formula; space group; system; method; remark; result
Ir; Fm-3m, cubic; B atoms randomly occupying interstitial sites, 12.0 per 100 lattice sites; DFT (PBEsol); -; "density ρ 21.3 g cm⁻³; volume change relative to the perfect crystal with the same number of lattice sites (uncertainty at least 0.5 percentage points) 7.3 %"
C at the Σ3 (111)[1-10] symmetric tilt grain boundary (coherent twin) in fcc Cu; -; interstitial, 6.02 solute atoms per nm²; PBEsol + Landauer transport; "the same calculation in r2SCAN missed its lab check on pure metals' clean boundaries; the solute hardly binds there; the solute's site lies off the boundary plane"; "ΔγGB (specific resistance change from the clean GB) 0.471 fΩ m²; Sharvin-corrected specific resistance 0.500 fΩ m²; electron reflection coefficient R (mean) 35.8 %; Landauer conductance per unit cross-sectional area 0.7158 ×10¹⁵ S/m²"
interstitial N at the Σ3 (112)[1-10] symmetric tilt grain boundary in CsCl-type RuAl; -; most stable site, one solute atom per 0.87 nm²; r2SCAN meta-GGA; the host has moments that may be an artifact; "shortest N-Al distance from the solute 1.95 Å; shortest N-Ru distance from the solute 1.99 Å; net Bader charge of the N solute -1.64 e; Voronoi polyhedral volume of the N solute atom 8.1 Å3"
gas-phase reaction B(OH)2 → B(OH) + OH; -; -; a collision-limit estimate on PBE0-D3(BJ); not checked against measurements; "log10 of an upper bound on the high-pressure rate constant in s⁻¹ at 200 °C -29.6; log10 of an upper bound on the high-pressure rate constant in s⁻¹ at 300 °C -21.3; log10 of an upper bound on the high-pressure rate constant in s⁻¹ at 400 °C -15.5"